First-principles data

| crystal | space group | system | functional | remark | result |
|---|---|---|---|---|---|
| orthorhombic TiNbGe₄ | F222 | external pressure of 20 GPa | DFT (LDA) | - | calculated band gap 0.00 eV |
| Mg2CdZnS4 | Pm | - | MACE-MPA-0 (machine-learned potential) | - | atomic volume 23.1 A^3/atom |
| cubic CdAu₂Sn | F4̄3m | - | PET-OMat-S (machine-learned potential) | - | atomic volume 21.2 A^3/atom |
| orthorhombic AlPS₄ | I222 | biaxially strained by +2.4% in the (001) plane | DFT (LDA) | doubtful: it relaxed to a cell whose proportions differ from the given one's by over 8% | calculated band gap 1.93 eV |
| rhombohedral ScTaPd₂Pb₂ | R3m | - | DFT-PBE | - | atomic volume 21.9 A^3/atom |
| orthorhombic Sr₄In₂PN | Amm2 | ε_[100] = -2%, uniaxial | DFT-PBE | - | cell length a 5.447 Å; b lattice parameter 3.949 Å; unit-cell edge length c 22.57 Å; volumetric mass density 4.277 g/cm3; mean NN distance 2.834 Å; shortest bond length from P to its first coordination sphere 2.861 Å |
| orthorhombic FeNiB | Ima2 | - | WC | - | density of electronic states g(E) within roughly 0.2 eV on either side of the Fermi level 0.786 states/eV per atom; electron spin polarization in an energy window around EF -33.29 %; maximum local spin moment 1.783 Bohr magnetons |
| monoclinic LiO₈ | C2/m | biaxially strained by +2% in the (001) plane | PBE+D3(BJ) | - | density of electronic states g(E) within roughly 0.2 eV on either side of the Fermi level 0.409 states/eV per atom; strain energy 1.480 meV atom⁻¹; ⟨σ∥⟩ (tension positive) 1.535 GPa |
| tetragonal Na₂S | P4₂/mnm | - | LDA+SOC | - | me* 0.29 m0 |
| Au2Pb | Fd-3m | +3.6% biaxial strain in the (110) plane | DFT (LDA) | - | strain energy 23.96 meV atom⁻¹; ⟨σ∥⟩ (tension positive) 4.910 GPa |
| Pb2HfTiSe6 | Pmm2 | - | DFT-PBE | - | enthalpy of formation -0.77 eV per atom |
| TaNbN2 | Imm2 | -3% biaxial strain in the (001) plane | DFT-PBEsol | - | atomic volume 10.2 A^3/atom |